Relaxed structures from a DFT study of Si on Hf's site near the interface of HfO2/SiO2 on Si(001)

They can include metastable forms and reference structures, such as a clean host or a free molecule. Learned potentials proposed many of the starting structures, and made any amorphous part.

A periodic cell (H4Hf32O130Si123, charge -1, net moment 1 μB), relaxed in r2SCAN:
289
Lattice="10.8885 0 0 0 10.8885 0 1.0762 -0.3654 37.9438" pbc="T T T"
O 2.858 2.729 0.137
O 8.326 8.11 0.191
Si 4.047 3.842 0.306
Si 9.473 9.263 0.28
Si 1.597 1.735 0.443
Si 2.019 7.046 0.378
Si 4.112 9.386 0.43
Si 7.207 6.977 0.526
Si 7.528 1.795 0.58
Si 9.187 3.581 0.626
Si 0.256 8.142 1.549
Si 2.833 0.05 1.624
Si 8.498 0.019 1.726
Si 5.686 2.772 1.663
Si 3.042 5.463 1.724
Si 8.313 5.387 1.815
Si 5.641 8.203 1.761
Si 0.11 2.77 1.872
Si 4.278 1.378 2.987
Si 9.794 6.797 3.01
Si 1.535 9.531 3.007
Si 1.572 4.165 3.083
Si 4.348 6.808 3.139
Si 7.045 9.579 3.062
Si 9.792 1.296 3.209
Si 6.929 4.104 3.171
Si 5.637 0.032 4.392
Si 2.937 2.743 4.38
Si 8.354 2.709 4.44
Si 0.224 5.496 4.448
Si 2.917 8.194 4.388
Si 8.415 8.171 4.375
Si 5.649 5.472 4.539
Si 0.267 10.838 4.498
Si 1.615 1.377 5.792
Si 6.988 1.372 5.787
Si 4.256 4.086 5.807
Si 9.737 4.095 5.776
Si 7.065 6.842 5.807
Si 1.576 6.855 5.787
Si 4.289 9.546 5.766
Si 9.744 9.503 5.801
Si 8.369 0.006 7.106
Si 0.219 2.735 7.123
Si 5.642 2.737 7.133
Si 2.917 5.481 7.128
Si 5.667 8.197 7.13
Si 2.958 0.024 7.155
Si 8.399 5.455 7.156
Si 0.213 8.166 7.16
Si 4.319 1.387 8.518
Si 9.72 1.372 8.47
Si 1.565 4.125 8.481
Si 7.002 4.092 8.491
Si 4.298 6.819 8.488
Si 9.748 6.817 8.53
Si 1.576 9.537 8.496
Si 7.033 9.556 8.493
Si 11.059 -0.01 9.813
Si 8.349 2.719 9.836
Si 2.958 2.796 9.814
Si 5.653 5.456 9.847
Si 2.958 8.191 9.845
Si 5.7 0.031 9.851
Si 11.102 5.453 9.866
Si 8.372 8.189 9.857
Si 1.566 1.394 11.052
Si 9.684 4.101 11.175
Si 1.587 6.832 11.202
Si 6.995 6.83 11.204
Si 4.364 9.544 11.185
Si 7.03 1.368 11.27
Si 4.319 4.112 11.253
Si 9.705 9.55 11.25
Si 2.978 0.106 12.369
Si 11.057 2.668 12.395
Si 8.35 5.484 12.547
Si 5.678 2.739 12.632
Si 2.967 5.522 12.579
Si 5.686 8.189 12.611
Si 11.109 8.188 12.555
Si 8.329 -0.029 12.676
Si 1.518 4.053 13.677
Si 1.676 9.627 13.706
Si 4.275 1.331 13.914
Si 9.785 1.345 13.897
Si 9.733 6.838 13.923
Si 7.021 4.139 13.988
Si 4.256 6.923 14.023
Si 7 9.494 14.14
Si 2.609 2.535 15.031
Si 10.937 5.197 15.047
Si 0.56 0.203 15.116
Si 8.73 2.995 15.149
Si 3.276 8.777 15.174
Si 5.083 10.408 15.213
Si 5.861 5.77 15.276
Si 8.233 7.863 15.451
O 1.566 1.402 15.606
O 9.844 4.102 15.672
O 7.057 6.775 15.761
H 0.837 5.814 16.139
O 3.027 3.39 16.36
O 8.154 2.23 16.481
O 11.173 10.24 16.504
H 5.353 -0.057 16.62
O 2.466 8.627 16.638
O 5.143 5.375 16.692
O 8.878 8.118 16.963
Si 1.264 9.356 17.464
Si 2.577 3.426 17.907
Si 7.863 2.718 17.987
O 6.454 3.516 17.964
O 10.005 5.939 18
O 1.057 4.017 18.079
Si 5.312 4.651 18.109
Si 9.771 7.532 18.189
O 11.212 8.265 18.205
O 2.667 1.926 18.484
O 9.217 3.487 18.49
O 3.812 4.237 18.613
Si 10.484 4.519 18.634
O 1.951 10.277 18.607
O 7.527 1.459 18.92
O 5.94 5.601 19.272
Si 2.057 0.779 19.415
O 9.031 7.78 19.652
O 0.566 1.304 19.827
O 6.704 10.056 19.943
Si 7.571 0.527 20.217
O 10.694 4.758 20.216
O 9.161 0.238 20.466
O 2.953 0.576 20.744
Si 6.361 5.189 20.785
Si 10.433 1.041 21.026
O 7.802 4.526 21.073
Hf 5.978 8.783 21.244
Si 9.172 8.001 21.254
O 5.232 4.166 21.38
O 6.349 6.651 21.512
O 7.077 1.213 21.59
O 3.181 5.788 21.571
O 10.287 8.987 21.72
Hf 9.69 4.472 21.817
O 10.049 2.418 21.877
O 4.139 8.221 21.851
O 2.789 3.143 22.031
Si 3.803 4.38 22.071
O 9.296 6.579 22.088
O 1.532 7.745 22.137
O 7.805 8.554 22.055
O 11.17 0.317 22.282
Si 2.99 7.198 22.339
O 5.42 10.219 22.536
Hf 3.085 1.048 22.635
O 11.25 4.826 23.149
Hf 0.71 9.261 23.154
Hf 7.544 6.638 23.333
O 2.623 9.998 23.281
Hf 6.561 0.822 23.457
O 4.826 1.844 23.493
O 1.618 1.844 23.721
O 3.766 4.615 23.728
O 6.469 4.993 23.758
Hf 10.451 1.587 23.923
O 8.407 2.007 23.975
O 8.834 4.866 23.989
O 3.322 7.2 24.01
O 5.858 7.547 24.131
Hf 4.447 9.186 24.149
Hf 1.825 3.846 24.16
O 10.676 -0.233 24.703
O 11.433 7.844 24.691
Hf 10.398 6.032 24.759
O 8.673 7.431 24.829
O 6.317 10.089 24.807
Hf 4.969 5.825 24.937
Hf 7.439 3.594 24.993
O 3.829 0.203 25.165
O 11.007 3.059 25.262
O 6.58 1.616 25.481
O 1.337 5.469 25.474
O 5.485 3.874 25.637
Hf 4.504 2.113 25.658
O 2.723 3.021 25.849
Hf 2.149 7.298 26.042
O 3.702 8.73 26.05
O 6.662 6.104 26.427
O 3.732 6.005 26.464
O 8.744 9.714 26.466
Hf 6.997 -0.248 26.623
O 9.728 5.987 26.646
O 1.547 0.789 26.843
Hf 8.306 7.588 26.808
Hf 10.622 10.499 26.77
O 1.302 9.126 26.937
O 9.962 1.485 27.036
O 7.788 3.802 27.008
Hf 3.085 10.436 26.995
Hf 1.036 2.746 27.188
O 4.69 1.044 27.431
O 6.596 8.898 27.558
Si 6.819 5.011 27.683
O 7.366 1.071 28.113
O 1.933 6.899 28.059
O 10.41 3.93 28.211
O 9.857 7.854 28.159
O 2.433 3.773 28.288
O 5.422 4.446 28.296
Hf 8.92 2.47 28.446
Hf 3.61 5.603 28.512
O 7.869 5.944 28.57
Hf 9.894 5.806 28.837
O 10.643 10.307 28.837
O 4.793 7.074 29.005
Hf 11.699 8.448 28.989
O 2.916 9.794 28.981
Hf 5.738 1.793 29.233
O 0.98 1.875 29.288
O 7.333 3.187 29.529
Hf 5.836 8.614 29.462
O 5.552 -0.16 29.779
O 3.808 1.649 29.903
O 11.092 6.856 30.126
Hf 2.377 3.029 30.182
O 9.392 1.836 30.284
O 3.018 5.068 30.369
O 7.445 8.117 30.374
Hf 10.939 0.474 30.557
Hf 3.658 10.539 30.642
O 9.512 4.664 30.764
O 0.889 9.323 30.858
O 4.648 8.836 31.142
O 5.834 2.503 31.306
Hf 7.906 3.218 31.465
O 1.941 0.872 31.587
O 1.048 3.734 31.607
Si 7.763 8.338 31.943
Si 10.579 4.526 31.975
O 3.455 3.358 32.142
O 7.07 4.899 32.135
O 2.454 7.232 32.185
O 9.222 7.769 32.209
Hf 11.2 7.871 32.176
O 9.957 0.065 32.279
O 7.556 9.895 32.305
Hf 2.546 5.203 32.446
Si 4.791 2.572 32.545
O 7.85 1.636 32.617
O 11.263 5.826 32.643
O 4.203 1.055 32.833
O 6.559 7.565 32.79
O 3.029 9.823 32.771
Si 8.482 0.194 32.93
Si 2.654 0.471 33.033
O 4.726 5.972 32.959
Hf 4.061 7.995 32.984
O 9.781 3.607 33.085
Si 6.375 5.932 33.13
O 5.426 3.262 33.874
O 11.187 8.714 33.956
O 1.838 0.84 34.328
O 2.457 5.228 34.406
O 8.309 0.041 34.555
O 7.153 5.818 34.559
Si 9.98 3.456 34.754
O 3.389 7.652 34.832
O 11.51 2.939 35.114
O 8.789 2.499 35.238
O 3.491 2.504 35.344
O 9.609 4.919 35.307
O 9.235 7.466 35.255
Si 5.122 2.757 35.41
Si 2.437 6.465 35.449
Si 10.737 8.126 35.388
O 6.215 1.529 35.525
Si 1.939 1.986 35.486
Si 8.457 6.063 35.512
Si 7.835 1.217 35.565
O 11.803 6.958 35.727
O 5.457 3.773 36.635
O 10.809 9.213 36.618
O 1.848 1.277 36.934
O 2.871 5.894 36.906
O 7.845 6.001 37.01
O 8.188 0.777 37.065
H 10.739 3.642 37.238
H 5.838 9.595 37.163
O 4.113 7.883 37.88

A periodic cell (H4Hf32O130Si123), relaxed in r2SCAN:
289
Lattice="10.8885 0 0 0 10.8885 0 1.0762 -0.3654 37.9438" pbc="T T T"
O 2.863 2.727 0.13
O 8.322 8.109 0.186
Si 9.476 9.255 0.25
Si 4.055 3.839 0.271
Si 1.6 1.733 0.417
Si 2.017 7.035 0.352
Si 4.108 9.383 0.404
Si 7.203 6.972 0.498
Si 7.526 1.789 0.568
Si 9.188 3.577 0.603
Si 0.255 8.134 1.527
Si 2.832 0.046 1.603
Si 5.686 2.77 1.647
Si 8.503 0.011 1.706
Si 3.046 5.456 1.699
Si 5.637 8.2 1.738
Si 8.313 5.383 1.793
Si 0.11 2.767 1.851
Si 4.277 1.373 2.969
Si 9.792 6.793 2.989
Si 1.534 9.525 2.986
Si 7.043 9.574 3.039
Si 1.573 4.161 3.059
Si 4.347 6.802 3.117
Si 9.793 1.293 3.188
Si 6.931 4.1 3.153
Si 5.636 0.027 4.377
Si 2.934 2.738 4.367
Si 8.355 2.704 4.434
Si 0.223 5.49 4.432
Si 2.917 8.187 4.377
Si 8.41 8.166 4.361
Si 5.649 5.467 4.526
Si 0.265 10.834 4.485
Si 1.611 1.373 5.781
Si 6.984 1.365 5.777
Si 4.253 4.083 5.795
Si 9.738 4.092 5.767
Si 1.571 6.848 5.777
Si 7.061 6.837 5.796
Si 4.289 9.542 5.755
Si 9.738 9.5 5.789
Si 8.364 -0.001 7.109
Si 0.216 2.729 7.125
Si 5.637 2.733 7.133
Si 2.912 5.475 7.129
Si 5.664 8.191 7.131
Si 2.955 0.019 7.153
Si 8.396 5.451 7.156
Si 0.207 8.162 7.158
Si 4.314 1.383 8.519
Si 9.716 1.365 8.473
Si 1.561 4.119 8.486
Si 6.998 4.088 8.493
Si 4.294 6.813 8.489
Si 9.743 6.812 8.532
Si 1.57 9.534 8.495
Si 7.028 9.55 8.499
Si 11.055 -0.017 9.828
Si 8.344 2.712 9.849
Si 2.953 2.789 9.832
Si 5.693 0.029 9.864
Si 11.096 5.448 9.88
Si 5.648 5.451 9.861
Si 2.949 8.186 9.855
Si 8.366 8.182 9.875
Si 1.558 1.388 11.072
Si 9.677 4.094 11.191
Si 1.58 6.827 11.216
Si 6.986 6.824 11.224
Si 4.351 9.544 11.197
Si 7.022 1.364 11.286
Si 4.313 4.109 11.271
Si 9.701 9.543 11.268
Si 2.967 0.098 12.402
Si 11.049 2.664 12.428
Si 2.958 5.52 12.603
Si 8.338 5.473 12.579
Si 5.675 8.19 12.633
Si 11.105 8.18 12.58
Si 8.322 -0.033 12.7
Si 5.672 2.733 12.659
Si 1.513 4.05 13.705
Si 1.664 9.62 13.74
Si 4.271 1.323 13.942
Si 9.773 1.338 13.929
Si 9.728 6.829 13.945
Si 7.007 4.131 14.025
Si 4.245 6.925 14.046
Si 6.992 9.491 14.164
Si 2.607 2.534 15.067
Si 10.93 5.191 15.081
Si 0.549 0.196 15.156
Si 8.714 2.98 15.196
Si 3.264 8.776 15.22
Si 5.841 5.771 15.308
Si 5.08 10.406 15.25
Si 8.23 7.858 15.476
O 1.559 1.398 15.617
O 9.835 4.092 15.684
O 7.051 6.77 15.762
H 0.833 5.811 16.166
O 3.021 3.388 16.386
O 8.145 2.212 16.52
O 11.169 10.241 16.541
H 5.356 -0.053 16.652
O 5.102 5.409 16.712
O 2.458 8.641 16.676
O 8.881 8.111 16.971
Si 1.253 9.361 17.519
Si 2.574 3.425 17.942
O 6.463 3.577 17.931
Si 7.841 2.732 18.025
O 9.999 5.929 18.003
O 1.052 4.014 18.092
Si 5.303 4.686 18.135
Si 9.757 7.52 18.217
O 11.199 8.258 18.23
O 2.669 1.923 18.507
O 9.219 3.472 18.504
O 3.81 4.243 18.632
Si 10.478 4.514 18.66
O 1.937 10.285 18.654
O 7.43 1.5 18.963
O 5.931 5.644 19.28
Si 2.056 0.792 19.464
O 8.989 7.764 19.653
O 0.572 1.329 19.864
O 6.674 10.066 20.001
Si 7.549 0.536 20.241
O 10.693 4.767 20.233
O 9.152 0.264 20.388
O 2.948 0.605 20.794
Si 6.386 5.231 20.791
Si 10.393 1.059 21.023
O 7.815 4.519 21.001
Si 9.163 8.006 21.256
O 5.251 4.193 21.358
Hf 5.99 8.815 21.353
O 6.421 6.688 21.516
O 7.134 1.211 21.644
O 3.214 5.814 21.575
O 10.338 8.961 21.625
Hf 9.653 4.495 21.819
O 4.113 8.27 21.788
O 10.014 2.437 21.873
O 2.831 3.174 22.075
Si 3.849 4.417 22.091
O 9.268 6.583 22.091
O 7.851 8.609 22.101
O 1.531 7.736 22.153
O 11.047 0.309 22.304
Si 3.004 7.229 22.326
O 5.344 10.34 22.573
Hf 3.146 1.06 22.686
O 11.251 4.842 23.141
Hf 0.689 9.269 23.127
O 2.587 10.017 23.272
Hf 7.561 6.695 23.426
Hf 6.584 0.901 23.513
O 4.869 1.947 23.542
O 1.596 1.846 23.671
O 3.784 4.669 23.741
O 6.453 4.994 23.662
Hf 10.422 1.611 23.911
O 5.838 7.694 23.948
O 8.403 2.122 24.024
O 8.837 4.946 24.022
O 3.352 7.255 24.003
Hf 1.851 3.854 24.1
Hf 4.423 9.249 24.137
O 10.665 -0.215 24.707
Hf 10.459 6.066 24.727
O 8.883 7.593 24.732
O 11.518 7.869 24.688
O 6.309 10.161 24.837
Hf 5.039 5.903 24.913
O 3.784 0.288 25.126
Hf 7.434 3.75 25.059
O 11.028 3.094 25.236
O 6.596 1.681 25.546
O 1.384 5.489 25.464
Hf 4.544 2.189 25.66
O 5.485 3.966 25.672
O 2.726 3.032 25.811
O 6.895 6.261 25.897
Hf 2.192 7.323 26.012
O 3.724 8.785 26.049
O 3.806 6.053 26.468
O 8.708 9.765 26.477
O 9.706 5.983 26.607
Hf 8.275 7.553 26.643
Hf 6.969 -0.21 26.66
Hf 10.605 10.475 26.739
O 1.53 0.811 26.868
O 1.298 9.137 26.923
O 9.975 1.491 26.987
Hf 3.083 10.48 26.965
Hf 1.039 2.769 27.101
O 7.791 3.732 27.112
O 4.703 1.016 27.418
O 6.535 8.909 27.53
O 1.954 6.902 28.045
O 9.852 7.84 28.122
O 7.368 1.113 28.195
O 10.417 3.949 28.188
O 2.446 3.718 28.26
Si 6.945 4.513 28.316
Hf 9.033 2.411 28.442
O 5.355 4.201 28.407
Hf 3.57 5.572 28.473
O 7.789 5.889 28.585
Hf 9.864 5.835 28.784
O 10.616 10.318 28.838
O 2.9 9.761 28.936
O 4.878 6.901 29.045
Hf 11.677 8.441 28.951
Hf 5.679 1.733 29.226
O 0.863 1.905 29.336
Hf 5.819 8.535 29.411
O 7.425 3.413 29.498
O 5.506 -0.207 29.75
O 3.761 1.604 29.882
O 11.07 6.853 30.102
Hf 2.341 3.011 30.16
O 9.282 1.806 30.335
O 2.901 5.072 30.327
O 7.449 8.149 30.344
Hf 10.921 0.441 30.572
Hf 3.617 10.475 30.606
O 9.55 4.628 30.77
O 0.902 9.318 30.839
O 4.613 8.774 31.089
O 5.908 2.456 31.25
Hf 7.988 3.194 31.524
O 1.936 0.842 31.579
O 1.079 3.68 31.679
Si 7.759 8.346 31.915
O 3.538 3.375 32.044
Si 10.613 4.506 31.978
O 7.085 4.872 32.12
Hf 11.2 7.847 32.139
O 2.459 7.216 32.178
O 9.218 7.779 32.188
O 9.945 0.051 32.297
O 7.537 9.896 32.311
Hf 2.58 5.187 32.423
Si 4.837 2.554 32.486
O 11.277 5.814 32.634
O 7.852 1.637 32.698
O 4.219 1.06 32.802
O 6.558 7.55 32.752
O 3.061 9.812 32.767
O 4.736 5.95 32.93
Si 8.474 0.173 32.955
Si 2.679 0.463 33.01
Hf 4.07 7.981 32.961
O 9.767 3.594 33.08
Si 6.384 5.921 33.1
O 5.449 3.239 33.832
O 11.2 8.69 33.927
O 1.863 0.831 34.308
O 2.466 5.198 34.39
O 7.162 5.811 34.531
O 8.314 -0.001 34.579
Si 9.983 3.435 34.752
O 3.407 7.623 34.815
O 11.517 2.927 35.098
O 9.248 7.449 35.239
O 3.503 2.503 35.322
O 8.807 2.47 35.252
O 9.608 4.899 35.3
Si 5.134 2.746 35.37
Si 2.447 6.441 35.423
Si 10.753 8.108 35.358
O 6.22 1.515 35.508
Si 1.952 1.981 35.458
Si 8.463 6.052 35.487
Si 7.836 1.195 35.561
O 11.816 6.942 35.714
O 5.467 3.76 36.604
O 10.816 9.196 36.593
O 1.858 1.276 36.912
O 2.878 5.875 36.889
O 7.844 5.996 36.986
O 8.169 0.762 37.07
H 5.834 9.591 37.138
H 10.747 3.637 37.218
O 4.106 7.88 37.867

A periodic cell (H4Hf32O130Si123), relaxed in r2SCAN:
289
Lattice="10.8885 0 0 0 10.8885 0 1.0762 -0.3654 37.9438" pbc="T T T"
O 2.855 2.732 0.153
O 8.321 8.117 0.205
Si 4.046 3.846 0.291
Si 9.47 9.267 0.263
Si 1.59 1.738 0.428
Si 2.014 7.045 0.359
Si 4.107 9.391 0.411
Si 7.201 6.98 0.509
Si 7.526 1.799 0.558
Si 9.187 3.588 0.606
Si 0.253 8.144 1.534
Si 2.829 0.053 1.609
Si 5.686 2.773 1.649
Si 8.496 0.024 1.711
Si 3.039 5.466 1.71
Si 5.635 8.208 1.746
Si 8.311 5.39 1.801
Si 0.103 2.776 1.86
Si 4.276 1.379 2.971
Si 9.792 6.8 2.994
Si 1.533 9.532 2.992
Si 7.041 9.584 3.044
Si 1.569 4.168 3.067
Si 4.345 6.81 3.123
Si 9.788 1.301 3.194
Si 6.93 4.104 3.156
Si 5.634 0.034 4.382
Si 2.934 2.745 4.369
Si 8.353 2.712 4.439
Si 0.221 5.498 4.437
Si 2.916 8.195 4.382
Si 8.41 8.174 4.363
Si 5.648 5.472 4.527
Si 0.263 10.841 4.487
Si 1.611 1.379 5.781
Si 6.983 1.372 5.78
Si 4.253 4.089 5.796
Si 9.738 4.099 5.77
Si 7.061 6.843 5.796
Si 1.571 6.855 5.78
Si 4.288 9.548 5.758
Si 9.738 9.507 5.79
Si 8.365 0.006 7.108
Si 0.218 2.735 7.125
Si 5.638 2.74 7.133
Si 2.914 5.481 7.129
Si 5.665 8.197 7.131
Si 2.955 0.026 7.153
Si 8.396 5.458 7.156
Si 0.208 8.169 7.158
Si 4.316 1.389 8.517
Si 9.718 1.372 8.472
Si 1.564 4.125 8.484
Si 7 4.094 8.492
Si 4.297 6.819 8.489
Si 9.745 6.818 8.53
Si 1.571 9.539 8.494
Si 7.03 9.556 8.496
Si 11.057 -0.01 9.825
Si 8.346 2.719 9.846
Si 2.957 2.796 9.828
Si 5.697 0.035 9.86
Si 5.651 5.457 9.859
Si 11.1 5.454 9.876
Si 2.952 8.192 9.853
Si 8.369 8.188 9.871
Si 1.563 1.394 11.065
Si 9.681 4.101 11.186
Si 1.583 6.832 11.212
Si 6.991 6.831 11.219
Si 4.357 9.549 11.193
Si 7.025 1.369 11.282
Si 4.317 4.114 11.267
Si 9.704 9.548 11.263
Si 2.973 0.105 12.394
Si 11.056 2.67 12.418
Si 2.963 5.524 12.597
Si 8.345 5.481 12.573
Si 5.681 8.195 12.629
Si 11.108 8.186 12.575
Si 8.325 -0.028 12.693
Si 5.676 2.739 12.654
Si 1.519 4.054 13.697
Si 1.672 9.624 13.728
Si 4.276 1.328 13.937
Si 9.783 1.342 13.915
Si 9.733 6.836 13.942
Si 7.015 4.136 14.016
Si 4.253 6.925 14.038
Si 6.997 9.497 14.16
Si 0.555 0.199 15.143
Si 2.61 2.535 15.057
Si 10.939 5.197 15.073
Si 8.728 2.987 15.176
Si 3.271 8.775 15.205
Si 5.084 10.409 15.244
Si 5.851 5.773 15.302
Si 8.233 7.864 15.472
O 1.563 1.401 15.613
O 9.844 4.098 15.677
O 7.055 6.776 15.764
H 0.843 5.816 16.159
O 3.023 3.391 16.378
O 8.164 2.211 16.499
O 11.172 10.236 16.524
H 5.355 -0.053 16.648
O 5.115 5.402 16.708
O 2.461 8.629 16.658
O 8.882 8.118 16.971
Si 1.26 9.356 17.496
Si 2.574 3.422 17.932
O 6.459 3.544 17.915
Si 7.855 2.725 18.001
O 10.004 5.934 17.994
O 1.053 4.013 18.087
Si 5.307 4.66 18.119
Si 9.767 7.523 18.206
O 11.208 8.259 18.22
O 2.669 1.919 18.495
O 9.214 3.486 18.495
O 3.814 4.233 18.626
O 1.951 10.278 18.628
Si 10.481 4.518 18.65
O 7.476 1.484 18.936
O 5.943 5.601 19.277
Si 2.06 0.781 19.444
O 9.012 7.768 19.652
O 0.57 1.31 19.84
O 6.693 10.059 19.94
Si 7.559 0.529 20.22
O 10.691 4.769 20.224
O 9.156 0.253 20.427
O 2.956 0.576 20.767
Si 6.362 5.196 20.795
Si 10.418 1.046 21.026
O 7.801 4.529 21.072
Si 9.165 8.003 21.254
Hf 5.972 8.793 21.255
O 5.233 4.169 21.384
O 6.35 6.661 21.512
O 7.086 1.203 21.603
O 3.183 5.786 21.572
O 10.295 8.985 21.684
Hf 9.685 4.475 21.83
O 10.037 2.424 21.873
O 4.135 8.221 21.854
O 2.794 3.14 22.044
Si 3.805 4.38 22.079
O 9.288 6.584 22.091
O 1.526 7.737 22.135
O 7.804 8.567 22.058
O 11.129 0.312 22.288
Si 2.984 7.195 22.339
O 5.4 10.235 22.539
Hf 3.101 1.041 22.666
O 11.251 4.83 23.148
Hf 0.697 9.256 23.146
Hf 7.542 6.645 23.339
O 2.605 9.988 23.275
Hf 6.562 0.824 23.471
O 4.841 1.865 23.5
O 1.61 1.837 23.714
O 3.764 4.621 23.733
O 6.469 5 23.76
Hf 10.444 1.582 23.925
O 8.402 2.009 23.978
O 8.833 4.867 23.985
O 3.317 7.202 24.011
O 5.853 7.554 24.128
Hf 4.436 9.183 24.144
Hf 1.823 3.842 24.156
O 10.667 -0.238 24.704
O 11.426 7.841 24.686
Hf 10.398 6.03 24.763
O 8.67 7.434 24.832
O 6.302 10.093 24.813
Hf 4.967 5.829 24.938
Hf 7.438 3.597 24.995
O 3.805 0.222 25.135
O 11.006 3.063 25.257
O 6.582 1.619 25.49
O 1.337 5.469 25.476
O 5.485 3.879 25.639
Hf 4.506 2.121 25.658
O 2.722 3.02 25.845
Hf 2.144 7.302 26.038
O 3.697 8.742 26.044
O 6.659 6.106 26.429
O 3.731 6.015 26.464
O 8.733 9.717 26.466
Hf 6.989 -0.247 26.63
O 9.721 5.986 26.648
O 1.535 0.794 26.838
Hf 8.3 7.589 26.809
Hf 10.613 10.501 26.768
O 1.294 9.129 26.93
O 9.952 1.488 27.029
O 7.785 3.803 27.01
Hf 3.076 10.446 26.981
Hf 1.029 2.751 27.182
O 4.687 1.028 27.419
O 6.583 8.899 27.557
Si 6.814 5.011 27.685
O 7.361 1.069 28.119
O 1.928 6.902 28.055
O 10.406 3.931 28.21
O 9.853 7.856 28.155
O 2.43 3.772 28.283
O 5.416 4.442 28.294
Hf 8.916 2.472 28.443
Hf 3.605 5.604 28.507
O 7.865 5.945 28.573
Hf 9.889 5.809 28.834
O 10.636 10.309 28.836
O 4.793 7.067 29.009
Hf 11.697 8.452 28.981
O 2.913 9.796 28.964
Hf 5.734 1.789 29.233
O 0.973 1.877 29.286
O 7.326 3.187 29.526
Hf 5.829 8.612 29.46
O 5.543 -0.162 29.778
O 3.802 1.649 29.895
O 11.085 6.864 30.126
Hf 2.371 3.03 30.176
O 9.385 1.84 30.285
O 3.006 5.071 30.365
O 7.443 8.122 30.369
Hf 10.934 0.477 30.551
Hf 3.644 10.537 30.63
O 9.508 4.666 30.763
O 0.9 9.328 30.851
O 4.634 8.835 31.136
O 5.834 2.493 31.304
Hf 7.904 3.217 31.459
O 1.939 0.874 31.584
O 1.046 3.734 31.607
Si 7.758 8.342 31.938
Si 10.577 4.529 31.97
O 3.455 3.361 32.134
O 7.065 4.898 32.131
O 2.449 7.233 32.183
O 9.217 7.777 32.211
Hf 11.196 7.873 32.16
O 9.954 0.06 32.274
O 7.546 9.899 32.302
Hf 2.543 5.205 32.435
Si 4.787 2.571 32.537
O 7.852 1.642 32.624
O 11.259 5.829 32.639
O 4.199 1.059 32.842
O 6.553 7.567 32.783
O 3.025 9.824 32.774
Si 8.479 0.194 32.922
Si 2.652 0.473 33.028
O 4.72 5.973 32.955
Hf 4.056 7.998 32.976
O 9.779 3.61 33.083
Si 6.369 5.935 33.12
O 5.422 3.265 33.868
O 11.192 8.71 33.95
O 1.834 0.845 34.323
O 2.447 5.223 34.401
O 8.309 0.039 34.55
O 7.149 5.821 34.552
Si 9.976 3.459 34.746
O 3.386 7.651 34.832
O 11.505 2.944 35.119
O 8.79 2.502 35.244
O 9.606 4.92 35.309
O 9.234 7.468 35.258
O 3.489 2.506 35.353
Si 5.119 2.758 35.397
Si 2.433 6.463 35.436
Si 10.739 8.124 35.376
Si 7.833 1.219 35.55
O 6.213 1.532 35.525
Si 1.934 1.992 35.474
Si 8.454 6.065 35.497
O 11.803 6.961 35.74
O 5.454 3.773 36.629
O 10.803 9.215 36.61
O 1.842 1.283 36.929
O 2.87 5.888 36.897
O 7.841 6.004 37.001
O 8.182 0.775 37.056
H 5.835 9.6 37.146
H 10.753 3.657 37.228
O 4.107 7.886 37.876
